DFT results

## CH2NH* on Si-terminated IrSi(011) (setting with b < a < c)
optB88-vdW//rev-vdW-DF2 results
remark: the same calculation in rev-vdW-DF2 missed its lab check
binding energy to the surface (negative if bound): -1.63 eV
formation energy relative to CH4(g), NH3(g) and H2(g): 0.71 eV

## reaction Mo(PhEt)2* + O* → Mo(PhEt)* + cyclo[C(CH2CH3)(O)CHCHCHCHCH]* on Mo(110) precovered with 4.6 O per nm², 1.75 nm² cell, PhEt: ethylbenzene
rev-vdW-DF2 results
remark: this method missed its lab check on clean surfaces' barriers; only an estimate, as no saddle converged
activation energy relative to the separately adsorbed reactants: 1.30 eV

## a-InGaZnO (In:Ga:Zn = 1:1:4), Zn atom (neighbours O at 1.93, 1.93 and 2.03 Å; H at 1.66 Å; nearest metal Zn at 2.92 Å; 1.66 Å from the defect) at an O vacancy holding two H (charge 0; as two H on metals; the missing O was bonded to 4 Zn; nearest metals Zn at 1.9 Å, Zn at 2.0 Å, Zn at 2.1 Å, Zn at 2.1 Å and Zn at 3.7 Å)
HSE06 on r2SCAN geometries results
remark: such values missed their lab check; a learned potential made the glass; includes a lasting rearrangement of the glass; the sign means little, as η is near 1
C_Q(⁶⁷Zn): -9.9 MHz
η (EFG): 0.98

## Si4O5N2 (amorphous), one triplet O2 molecule, lowest-energy interstitial site of one cell, centre 2.67 Å from the nearest pristine host atom, shortest nonbonded contact O···O 2.77 Å
r2SCAN on r2SCAN+rVV10 geometries results
remark: not checked against measurements; a learned potential made the glass; the search can miss sites where the gas takes an electron or reacts
incorporation energy relative to the isolated gas species (negative if bound): 0.02 eV

## B2 NiAl, monocrystalline with (001) top facet, current flow along [100], zero surface specularity
r2SCAN + a Boltzmann size-effect model results
remark: not checked against measurements; its bulk resistivity comes from a calculation that missed its lab check
square-wire resistivity at 295 K and 5 nm linewidth: 20.1 μΩ cm
square-wire resistivity at 295 K and 10 nm linewidth: 13.6 μΩ cm
square-wire resistivity at 295 K and 20 nm linewidth: 9.79 μΩ cm

## interstitial H in amorphous Ga-Zn oxide (Ga:Zn = 2:1), charge -1, as a hydroxyl whose O is bonded to Ga at 1.92 Å, Zn at 2.05 Å, Zn at 2.28 Å, with the next O 1.56 Å from H
r²SCAN results
remark: a learned potential made the glass; this method's wavenumbers just missed their lab check
O-H stretching frequency in the harmonic approximation: 2846 cm-1
d(O–H): 1.008 angstrom
H Bader charge: 0.62 e

## hafnium nitride (HfN) [Fm-3m, cubic], cleavage fracture on (110) planes, 4.52 Å × 6.40 Å simulation cell, separated along a stepped cut
r²SCAN results
remark: not checked against measurements; r2SCAN probably overstates the clean faces' magnetism
relaxed cleavage energy (sum over both faces, most stable structure found in r2SCAN): 4.63 J m-2

## C [Fd-3m], Rh on C's site, charge +1, no free-carrier scattering
HSE06 (partly with r2SCAN force constants) + T-matrix and Boltzmann transport results
remark: the same calculation in r2SCAN missed its lab check on dopants that give free carriers; from a small supercell, whose images affect the defect strongly
lattice contribution to the thermal conductivity at 300 K with 1 × 10¹⁷ defects per cm³: 2580 W/m·K
κ_ph (T = 300 K, n_def = 1 × 10¹⁸ cm⁻³): 2410 W/m·K
300 K lattice thermal conductivity at a defect density of 1E19 cm-3: 1720 W/m·K
300 K lattice thermal conductivity at a defect density of 1E20 cm-3: 599 W/m·K

## a-InGaZnO4 (cooling rate 270 K/ps), 16 O atoms (those within 4 Å of the defect) at an O vacancy holding one H (charge +1; as H on metal; the missing O was bonded to 2 In, 1 Ga and 1 Zn; nearest metals In at 2.0 Å, Zn at 2.2 Å, In at 2.8 Å, Ga at 3.3 Å and Ga at 3.5 Å)
r²SCAN results
remark: not checked against measurements; a learned potential made the glass; includes a lasting rearrangement of the glass; without the cell's charged background, about 0.2 eV higher per unit of positive charge
mean initial-state ΔE_B(O 1s) relative to the same atoms with no defect: -0.05 eV

## the gas-phase dissociation SCl⁻ → S⁻ + Cl
ωB97M-V//ωB97X-D3(BJ) results
remark: not checked against measurements
E_diss at 0 K: 3.36 eV

## bixbyite In2O3 [Ia-3, cubic], substitutional Sn on the In site (Sn_In), 1 × 10²⁰ cm⁻³ defects in the +1 charge state on S6 indium sites, relaxation time approximation at 300 K, excluding phonon scattering by free carriers
r2SCAN + T-matrix and Boltzmann transport results
remark: this method missed its lab check on dopants that give free carriers; the defect's scattering is probably a little low
frequency up to which the spectral thermal conductivity integrates to 50% of κ_lat: 1.6 THz
mean free path below which phonons carry 50% of the heat: 120 nm

## Y5Si3C [P63/mcm], r2SCAN structure
LAK + Boltzmann transport with a constant mean free path results
remark: the same calculation in r2SCAN missed its lab check; so anisotropic that a polycrystal's value can lie far from the mean
ordinary low-field Hall coefficient R_H for B ∥ a at 295 K (negative for electrons): 10.6 ×10⁻¹⁰ m³/C
low-field ordinary Hall coefficient R_H at 295 K for B ∥ c: -34.2 ×10⁻¹⁰ m³/C
low-field ordinary Hall constant at 295 K, averaged over field directions (positive if hole-like): -4.33 ×10⁻¹⁰ m³/C

## Sn-doped polar orthorhombic ZrO2 (Pca2₁) with Sn on 6.25% of cation sites, at zero stress, single quasirandom Zr30Sn2O64 supercell without domain walls, tensor axes: 1 long axis, 3 along P (P = 0 in fluorite)
LDA results
remark: not checked against measurements
second-order elastic constant C11: 380 GPa
second-order elastic constant C22: 388 GPa
second-order elastic constant C33: 369 GPa
second-order elastic constant C23: 129 GPa
second-order elastic constant C13: 116 GPa
second-order elastic constant C12: 156 GPa

## isolated neutral Al–V atom pair, positive sign corresponds to δ+ on V, lowest electronic state obtained
scalar-relativistic r2SCAN results
electric dipole moment at an internuclear distance of 0.15 Å: -2.82 D
electric dipole moment at an internuclear distance of 0.2 Å: 0.83 D
electric dipole moment at an internuclear distance of 0.25 Å: 1.27 D
electric dipole moment at an internuclear distance of 0.3 Å: 1.25 D
electric dipole moment at an internuclear distance of 0.35 Å: 5.06 D
electric dipole moment at an internuclear distance of 0.4 Å: 5.10 D

## sliding parallel H-MoTe2 bilayer (initial stacking AbA BcB, final stacking AbA CaC), compressive normal stress of 4 GPa across the layers, letters run bottom to top, capital letters denote anions
rev-vdW-DF2 results
remark: not checked against measurements; sensitive to the choice of valence shells
line energy of a shear domain wall in the Frenkel-Kontorova model: 1.479 eV/nm
tensile DW energy (FK model): 2.371 eV/nm
Frenkel–Kontorova soliton width for a tensile wall: 3.20 nm

## [Ni(C3H5O3)(H2O)4]+ in water, octahedral, triplet, ligand bound by 1 alcohol OH and 1 carboxyl O, protonated at coordinated alcohol O; ligand, in any protonation state: L-lactate
B3LYP-D4/C-PCM with no outer waters results
bond distance d(O–H) for the H with the most positive atomic charge: 0.971 angstrom
zero point energy E_ZP: 480.7 kJ/mol
co-ordination number of the nickel centre: 6

## S diffusion into the Al-terminated RuAl(100) surface, sulfur at 1.4 atoms per nm², moving from its lowest energy minimum at depths up to 2.15 Å to its lowest at depths of 2.15 to 4.3 Å
BEEF-vdW on rescaled rev-vdW-DF2 geometries results
remark: not checked against measurements; a host atom moved far off its site; metastable, as a structure with a displaced host atom lies over 1 eV lower; the saddle leads to a state with a displaced host atom
overall energy barrier without zero-point correction: 1.08 eV

## hydroxylated monoclinic ZrO2(-111), with 4.5 bridging OH per nm², inhibitor layer of trimethoxy(propyl)silane (bound by Si(nPr)(OMe)3 + H* → SiC5H13O2* + CH4O), 1.33 nm² cell, 0.8 molecules per nm²
r2SCAN+rVV10 results
remark: sensitive to the site
mean Si-O bond length to the surface: 1.75 angstrom
mean O-Zr bond length to the surface: 2.26 angstrom
mean net Bader charge of the largest adsorbed fragment per molecule: 0.90 e
change in surface dipole moment per simulation cell from the uninhibited surface (positive when its positive end faces outward): 0.11 e Å

## a-InGaO (In:Ga = 1:2), O atom (bonded to 1 In and 2 Ga at 1.86 to 2.17 Å), melt-quench model no. 1, without defects
HSE06 on r2SCAN geometries results
remark: such values missed their lab check; a learned potential made the glass
¹⁷O C_Q: -4.56 MHz

## a-Si3N4 slab terminated by NH2 (4.3 nm⁻²) and NH (4.3 nm⁻²), reaction N-H* + Hf(NMe2)4 → N-Hf(NMe2)3* + HNMe2 (Hf(NMe2)4 = tetrakis(dimethylamido)hafnium) at a full inhibitor layer of pivalic acid (bound by tBuCOOH + NH2* → C5H9O2* + NH3; 3.4 per nm²), less one molecule per cell,, 1.16 nm² periodic slab model
HSE06-D3(BJ)//r2SCAN+rVV10 results
remark: not checked against measurements; its edge-sharing tetrahedra may be unusually reactive; one patch of a glass that a learned potential made; the slab has a lower form
transition-state energy relative to the separated reactants: 1.84 eV
barrier height measured from the adsorbed state: 2.67 eV
ΔE_TS, inhibited minus uninhibited surface, each at its best site: 2.77 eV
ΔE, separated reactants → adsorbed products: 1.38 eV
overall energy change of reaction from isolated reactants to isolated products: 0.91 eV

## wurtzite ZnO doped with 25% Sr on the cation sites, σ = 0, single SQS configuration, Zn36Sr12O48
GGA-PBEsol results
remark: not checked against measurements
lattice parameter a: 3.401 angstrom
c lattice parameter: 5.361 angstrom

## dissociation of adsorbed CHOH into adsorbed HCO and H on Ru(0001)
optB88-vdW//rev-vdW-DF2 results
remark: not checked against measurements
ΔE_r (each adsorbed species calculated separately): -0.59 eV

## zirconium molybdenum phosphide (ZrMoP) [P-62m, hexagonal], at the r2SCAN equilibrium geometry
r2SCAN+SOC results
ballistic-limit conductance per cross-sectional area, current crossing the (0001) plane: 0.348 ×10¹⁵ S/m²
ballistic-limit conductance per cross-sectional area, current crossing the (10-10) plane: 0.205 ×10¹⁵ S/m²
ballistic-limit conductance per cross-sectional area, current crossing the (11-20) plane: 0.207 ×10¹⁵ S/m²
ballistic-limit conductance per cross-sectional area, current crossing the (10-11) plane: 0.324 ×10¹⁵ S/m²

## bare Rh(111), C atom (bonded to F, and to 3 Rh of the surface) of intact adsorbed CF, coverage 1.01 per nm²
PBEsol ΔSCF on r2SCAN+rVV10 geometries results
remark: not checked against measurements
ΔE_B(C 1s) relative to C bound to 4 H in CH4(g), with the adsorbate-free work function φ added to the Fermi-referenced E_B: 0.08 eV